With HISS, we obtain for a Ga dangling bond (backed by three N) with Si in place of the Ga near the interface of SiO2 on the polar faces of GaN (depth 0.7 Å in the GaN, Ga-polar (0001) face against SiO2, interface 1) (remark: one site in one model; a hybrid's energy for a metal is a doubtful reference; not checked against measurements) a passivation reaction energy (negative if exothermic) exchanging atoms with Si and α-Ga (Fermi level at mid-gap of GaN) of -0.44 eV. With HISS, we obtain for a Ga dangling bond (backed by three N) with Si in place of the Ga near the interface of Al2O3 on Al0.25Ga0.75N(0001) (depth 0.8 Å in the Al0.25Ga0.75N, Ga-polar (0001) face against Al2O3, interface 1) (remark: one site in one model; the defect moves or rebonds away from this site; its depth differs with its charge; a hybrid's energy for a metal is a doubtful reference; not checked against measurements) a passivation reaction energy (negative if exothermic) exchanging atoms with Si and α-Ga (Fermi level at mid-gap of Al0.25Ga0.75N) of -0.33 eV.